Computed values

the reaction MoCp(CO)2(NO)* → MoCp(CO)2* + NO* on Mo(110) precovered with 1.7 (Cp) per nm², 1.75 nm² cell | harmonic transition-state theory on optB88-vdW//rev-vdW-DF2 (remark: the same calculation in rev-vdW-DF2 missed its lab check on clean surfaces' barriers; an adsorbed state may be short-lived; it may split as it lands; the barrier may be too high, as the path starts above the reactants' lowest state; may be too fast, as any rise to the separated fragments isn't counted) | log10 of the forward rate constant in s⁻¹ (200 °C): 5.2 | log10 of the forward rate constant in s⁻¹ (300 °C): 6.6 | log10 of the forward rate constant in s⁻¹ (400 °C): 7.5
reaction Cu(acac)2* → Cu(CH3C(O)CHC(CH2)O)(acac)* + H* on Al-terminated θ-CuAl2(001) precovered with 1.6 acac per nm², 1.83 nm² cell, acac: acetylacetonate | harmonic transition-state theory on optB88-vdW//rev-vdW-DF2 (remark: the same calculation in rev-vdW-DF2 missed its lab check on clean surfaces' barriers; the surface itself rearranges; the layer rearranges into a higher form than its reference, and a lower one may exist; it may split as it lands; may be too fast, as any rise to the separated fragments isn't counted) | log10 of the forward rate constant in s⁻¹ (200 °C): 2.7 | log10 of the forward rate constant in s⁻¹ (300 °C): 4.3 | log10 of the forward rate constant in s⁻¹ (400 °C): 5.5
CH3CHC(O)CHC* → CH2CHC(O)CHC* + H* on Ru(0001) | harmonic transition-state theory on RPBE//rev-vdW-DF2 | log10 of the forward rate constant in s⁻¹ (200 °C): 8.3 | log10 of the forward rate constant in s⁻¹ (300 °C): 9.1 | log10 of the forward rate constant in s⁻¹ (400 °C): 9.7 | log10 of the backward rate constant in s⁻¹ (300 °C, per site at unit coverages): 6.1
the reaction CCHCHCHC* → CCHCHCC* + H* on Rh(211) | harmonic transition-state theory on r²SCAN+rVV10//rev-vdW-DF2 (remark: the same calculation in rev-vdW-DF2 missed its lab check on barriers; the slab's lower magnetic state isn't used) | log10 of the forward rate constant in s⁻¹ (200 °C): 4.3 | log10 of the forward rate constant in s⁻¹ (300 °C): 5.9 | log10 of the forward rate constant in s⁻¹ (400 °C): 7.0 | log10 of the backward rate constant in s⁻¹ (300 °C, per site at unit coverages): 6.9